Simulation summary

learned potential, on a structure that it relaxed and DFT didn't gives the (11-20) face of Co2NiGa3 (space group P-3m1, trigonal) a MLIP adsorption energy E_ads of H at the MLIP-relaxed geometry of -0.29 eV, a CH3 adsorption energy from relaxation with a machine-learned potential of 0.90 eV and a ΔE_H* − ΔE_CH3* (ML potential, structure optimized with the same potential) of -1.19 eV.
r2SCAN gives the (211) face of antiperovskite Ca3SnO (space group Pm-3m, cubic) a γ_surf of 0.99 J/m².
r2SCAN gives alpha-tantalum oxyphosphate a density ρ of 5.85 g/cc, a ΔE vs. competing phases of 21 meV atom⁻¹ and an E_coh of 6.41 eV atom⁻¹.
r2SCAN+rVV10 predicts that PbSnF8 (space group Cmmm, orthorhombic) has a formation enthalpy of -2.38 eV atom⁻¹.
r2SCAN predicts that Hf2S (dihafnium sulfide) (space group P63/mmc, hexagonal) has a density ρ of 11.26 g/cc, a ΔE vs. competing phases of 119 meV atom⁻¹, an E_coh of 6.28 eV atom⁻¹ and a D(E_F) of 0.80 per eV per atom. As measured, Hf2S (P63/mmc) has a density of 11 g/cm³ (x-ray).
r2SCAN predicts that Na3VO4 (space group Pnma) has a volume per atom of 12.4 Å^3/atom.
PBEsol predicts that Sb in Cu at 360 °C and −0.8 GPa (remark: positive pressure is hydrostatic tension) has an impurity–vacancy exchange barrier of 0.457 eV, a solute relaxation volume (ΔV_rel) of 10.9 Å³ and a ν_0 of 3.22 THz.
r2SCAN gives BN: monolayer hexagonal BN with 3 C and 1 O added, and 3 B removed, structure 3619e6 a relative energy (starting structure = 0) of -3.01 eV.
r2SCAN gives the (001) surface of Y2ScRu2 (space group I4/mmm) a γ_surf of 0.66 J/m².
HSE06 gives LiBaSb (space group P63/mmc) a computed E_g of 1.26 eV.
r2SCAN gives the (001) face of BaRu2P2 (space group I4/mmm, tetragonal) (another cut) a γ_surf of 1.04 J/m².
HSE06 predicts that ZrNF (zirconium nitride fluoride) (space group Pnma, orthorhombic) has a computed direct gap E_g^dir of 4.74 eV.